DFT results

Calculations on the gas-phase dissociative ionization e⁻ + Ga(OiPr) → Ga⁺ + OiPr + 2 e⁻ with ωB97M-V//ωB97X-D3(BJ) (remark: not checked against measurements) yield a thermochemical reaction threshold ΔE(0 K) of 10.01 eV.
With B2GP-PLYP-D3(BJ)//ωB97X-D3(BJ), we obtain for dissociative electron ionisation of an isolated TeO2Br molecule into TeO2⁺, atomic bromine and 2 outgoing electrons (remark: not checked against measurements) a thermochemical reaction threshold ΔE(0 K) of 11.40 eV.
Calculations on the gas-phase dissociative electron attachment e⁻ + InH2Et → InH2 + C2H5⁻ with r2SCAN-D4//ωB97X-D3(BJ) (remark: not checked against measurements) yield a thermochemical reaction threshold ΔE(0 K) of 2.64 eV.
Calculations on the dissociative (e,2e) ionization of gas-phase Be(OH)2 to OH⁺ and neutral Be(OH) with B2GP-PLYP-D3(BJ)//ωB97X-D3(BJ) (remark: not checked against measurements) yield a thermochemical reaction threshold ΔE(0 K) of 18.77 eV.
With ωB97M-V//ωB97X-D3(BJ), we obtain for the electron-induced dipolar dissociation of gaseous GeO(OH) into GeO⁺ and OH⁻ (remark: not checked against measurements) a thermochemical reaction threshold ΔE(0 K) of 10.61 eV.
With PBE0-D3(BJ)//ωB97X-D3(BJ), we obtain for the gas-phase dissociative electron attachment e⁻ + SiMe2(OtBu) → SiMe2 + OtBu⁻ (remark: not checked against measurements) a thermochemical reaction threshold ΔE(0 K) of 2.16 eV.
With CCSD(T)//ωB97X-D3(BJ), we obtain for the electron-attachment-induced fragmentation of vapor-phase NH2Br into NH2⁻ and neutral Br (remark: not checked against measurements) a thermochemical reaction threshold ΔE(0 K) of 1.39 eV.
With PBE0-D3(BJ)//ωB97X-D3(BJ), we obtain for the gas-phase ion-pair formation e⁻ + Ni(dmamp)2 → Ni(dmamp)⁻ + dmamp⁺ (rearranged) + e⁻ (dmamp: 1-dimethylamino-2-methyl-2-propoxo) (remark: not checked against measurements; a ground state's spin is unsure) a thermochemical reaction threshold ΔE(0 K) of 8.73 eV.
With ωB97M-V//ωB97X-D3(BJ), we obtain for electron-impact ion-pair formation from gas-phase SiCl3Br giving SiCl3⁺ and Br⁻ (remark: not checked against measurements) a thermochemical reaction threshold ΔE(0 K) of 8.43 eV.
With PBE0-D3(BJ)//ωB97X-D3(BJ), we obtain for the reaction BCl2(NH3)(g) + e⁻ → BCl(NH3)(g) + Cl⁻(g) (remark: not checked against measurements) a thermochemical reaction threshold ΔE(0 K) of 1.04 eV.
Calculations on the reaction SbI2(g) + e⁻ → SbI(g) + I⁻(g) with PBE0-D3(BJ)//ωB97X-D3(BJ) (remark: not checked against measurements) yield a thermochemical reaction threshold ΔE(0 K) of -0.85 eV.
Calculations on the dissociative (e,2e) ionization of gas-phase TiO(OH) to OH⁺ and neutral TiO with PBE0-D3(BJ)//ωB97X-D3(BJ) (remark: not checked against measurements) yield a thermochemical reaction threshold ΔE(0 K) of 17.40 eV.
Calculations on the gas-phase dissociative electron attachment e⁻ + C5F12 → CF3CF2CFCF2CF3⁻ + F (parent molecule: perfluoropentane) with r2SCAN-D4//ωB97X-D3(BJ) (remark: not checked against measurements) yield a thermochemical reaction threshold ΔE(0 K) of 2.10 eV.
With PBE0-D3(BJ)//ωB97X-D3(BJ), we obtain for the gas-phase dissociative electron attachment e⁻ + Ti(NMe2)3 → Ti(NMe2)2⁻ + NMe2 (remark: not checked against measurements) a thermochemical reaction threshold ΔE(0 K) of 3.19 eV.
Calculations on the gas-phase ion-pair formation e⁻ + HfEt(NMe2)3 → HfEt(NMe2)2⁺ (rearranged) + NMe2⁻ + e⁻ with B2GP-PLYP-D3(BJ)//ωB97X-D3(BJ) (remark: not checked against measurements) yield a thermochemical reaction threshold ΔE(0 K) of 9.09 eV.
With CCSD(T)//ωB97X-D3(BJ), we obtain for electron-impact ion-pair formation from gas-phase XeF3 giving XeF2⁺ and F⁻ (remark: not checked against measurements) a thermochemical reaction threshold ΔE(0 K) of 9.04 eV.
Calculations on the gas-phase dissociative electron attachment e⁻ + RhOBr2 → RhBr2 + O⁻ with ωB97M-V//ωB97X-D3(BJ) (remark: not checked against measurements; unsure, as CCSD(T) disagrees) yield a thermochemical reaction threshold ΔE(0 K) of 1.75 eV.
With ωB97M-V//ωB97X-D3(BJ), we obtain for the gas-phase dissociative ionization e⁻ + MnMe(CO) → MnMe + CO⁺ + 2 e⁻ (remark: not checked against measurements; unsure, as CCSD(T) disagrees; a structure keeps a stray imaginary mode; a ground state's spin is unsure) a thermochemical reaction threshold ΔE(0 K) of 14.96 eV.
With B2GP-PLYP-D3(BJ)//ωB97X-D3(BJ), we obtain for the reaction IrClBr2(g) + e⁻ → IrClBr(g) + Br⁻(g) (remark: not checked against measurements) a thermochemical reaction threshold ΔE(0 K) of -1.09 eV.
Calculations on the gas-phase dissociative ionization e⁻ + HfCpH → HfCp⁺ + H + 2 e⁻ with CCSD(T)//ωB97X-D3(BJ) (remark: not checked against measurements; a ground state's spin is unsure; a structure keeps a stray imaginary mode) yield a thermochemical reaction threshold ΔE(0 K) of 9.10 eV.
With B2GP-PLYP-D3(BJ)//ωB97X-D3(BJ), we obtain for the reaction CH2BrI(g) + e⁻ → CH2I(g) + Br⁻(g) (remark: not checked against measurements) a thermochemical reaction threshold ΔE(0 K) of -0.54 eV.
With B2GP-PLYP-D3(BJ)//ωB97X-D3(BJ), we obtain for the dissociative (e,2e) ionization of gas-phase MoF5(SH) to SH⁺ and neutral MoF5 (remark: not checked against measurements) a thermochemical reaction threshold ΔE(0 K) of 11.76 eV.
With r2SCAN-D4//ωB97X-D3(BJ), we obtain for the gas-phase electron-impact dissociative ionization C6F12O + e⁻ → F⁺ + CF3CF2C(O)C(CF3)2 + 2e⁻ (parent molecule: perfluoro(2-methyl-3-pentanone)) a thermochemical reaction threshold ΔE(0 K) of 21.74 eV.
With PBE0-D3(BJ)//ωB97X-D3(BJ), we obtain for the gas-phase dissociative electron attachment e⁻ + SnMe(OMe)3 → SnMe(OMe)2 + OCH3⁻ (remark: not checked against measurements) a thermochemical reaction threshold ΔE(0 K) of 1.68 eV.